[DFT (LDA)] Sc3RuIr2Al3 in P-62m, hexagonal (remark: doubtful): N(E) within ~0.2 eV of E_F = 0.764 states/eV per atom
[HSE06+D3] Ga6TeSe2S3 in P3m1, trigonal, +0.5% uniaxial strain along [1-100]: strain averaged over the two transverse directions = -0.067 %
[DFT (PBEsol)] 4H-SiC, +3.6% shear strain between [1-100] and [0001]: electron effective mass = 0.35 m0; vs experiment: unstrained SiC (4H, P63mc): electron mass = 0.36 m_e (conductivity)
[DFT (r2SCAN)] FeAu2Ga in Fm-3m, cubic (remark: not the ground state): volume = 15.8 Å^3/atom